Crystal, Space group, System, experimental value, Theory, Remark, Result
Mg3Ti2O7, "Cmc21, orthorhombic", -, -, DFT-r2SCAN, -, lattice constant a 17.73 Å; lattice constant b 5.130 Å; lattice constant c 5.310 Å; density 3.859 g/cm³; mean distance to the nearest neighbour 1.939 Å
ordered CuTa0.5Nb0.5O3, "R3, rhombohedral", at 6 GPa, -, DFT-PBEsol, -, lattice constant a 5.124 Å; lattice constant c 14.05 Å; density 7.749 g/cm³; mean distance to the nearest neighbour 1.950 Å; mean distance from the Cu site to its 6 nearest neighbours 2.389 Å
trigonal Se, "P3221, trigonal", +0.5% biaxial strain in the (0001) plane, "unstrained Se (metallic, hexagonal A8, P3121): a = 4.364, c = 4.959 Å (298 K)", r2SCAN+D3(BJ), doubtful, lattice constant a 4.338 Å
CuCrF4, "I41md, tetragonal", -, -, PBE+U, -, lattice constant a 6.688 Å; lattice constant c 6.730 Å
CoAl3, P-6m2, -, -, DFT-PBEsol, -, lattice constant a 2.800 Å; lattice constant c 8.249 Å; density 4.149 g/cm³; mean distance to the nearest neighbour 2.507 Å
ordered Hf0.5Zr0.5S0.5Se1.5, "P3m1, trigonal", +0.75% biaxial strain in the (0001) plane, -, PBE+D3(BJ), -, lattice constant a 3.728 Å; lattice constant c 11.92 Å; density 6.234 g/cm³; mean distance to the nearest neighbour 2.638 Å; shortest distance from Hf to its first shell of neighbours 2.669 Å; longest distance from Hf to its first shell of neighbours 2.669 Å
Ti3Fe3C, Fd-3m, -, -, DFT-PBE, -, lattice constant a 11.17 Å
PbSn4S5, "I4/mmm, tetragonal", -, "PbSn4S5 (montesite): density 5.66 g/cm³ (natural, massive; species status uncertain)", DFT-PBEsol, -, lattice constant a 4.081 Å; lattice constant c 28.87 Å; density 5.817 g/cm³; mean distance to the nearest neighbour 2.841 Å; shortest distance from S to its first shell of neighbours 2.822 Å; longest distance from S to its first shell of neighbours 2.958 Å